compound  system  theory  remark  activation energy for long-range migration out of the deepest trap site, charge +1 [eV]
hydrogen interstitial in melt-quenched amorphous InGaZnO4 (270 K/ps)  168-atom sample no. 6  HISS  a learned potential made the glass; the activation energy is too high, to judge by measurements  1.55